Simulation summary

Mo$_2$TaV$_3$C$_4$ [P$\bar{3}$m1, trigonal] by DFT (PBEsol) => minimum optical phonon frequency ω$_{min}$ at the Γ point (imaginary modes negative) -82.00 cm-1
SrLa2RuO6 [R-3] by SevenNet-l3i5 (machine-learned potential) => minimum optical phonon frequency ω$_{min}$ at the Γ point (imaginary modes negative) 109.9 cm-1
Pt$_3$Cu$_5$ [Cmmm, orthorhombic] by SevenNet-l3i5 (machine-learned potential) => minimum optical phonon frequency ω$_{min}$ at the Γ point (imaginary modes negative) 64.56 cm-1
LaYCu$_2$O$_4$ [P$\bar{3}$m1, trigonal] by WC => minimum optical phonon frequency ω$_{min}$ at the Γ point (imaginary modes negative) 35.64 cm-1
Hg$_2$BeTe$_3$ [I4/mmm, tetragonal] by hybrid DFT (HSE06) => minimum optical phonon frequency ω$_{min}$ at the Γ point (imaginary modes negative) -309.0 cm-1
Ta$_2$W$_3$Mo$_2$ [R$\bar{3}$m, rhombohedral] by DFT (PBEsol) => minimum optical phonon frequency ω$_{min}$ at the Γ point (imaginary modes negative) 139.9 cm-1
TaMoPt8 [Cmmm] by PET-OMAD-S (machine-learned potential) => minimum optical phonon frequency ω$_{min}$ at the Γ point (imaginary modes negative) 58.28 cm-1
HfSiGe$_2$ [Amm2, orthorhombic] by PET-OMat-S (machine-learned potential) => minimum optical phonon frequency ω$_{min}$ at the Γ point (imaginary modes negative) -77.80 cm-1
Mo$_2$Co$_3$Al [P4/mmm, tetragonal] by PET-OMat-S (machine-learned potential) => minimum optical phonon frequency ω$_{min}$ at the Γ point (imaginary modes negative) 114.5 cm-1
BaAu$_2$Si [P6$_3$/mmc, hexagonal] by DFT (r2SCAN) => minimum optical phonon frequency ω$_{min}$ at the Γ point (imaginary modes negative) 33.90 cm-1
Ca$_2$TaIr$_4$Si$_3$ [P$\bar{4}$m2, tetragonal] by hybrid DFT (HSE06) => minimum optical phonon frequency ω$_{min}$ at the Γ point (imaginary modes negative) 59.61 cm-1
Lu$_6$MnAs$_2$ [P$\bar{6}$2m, hexagonal] by PET-OMat-S (machine-learned potential) => minimum optical phonon frequency ω$_{min}$ at the Γ point (imaginary modes negative) 62.81 cm-1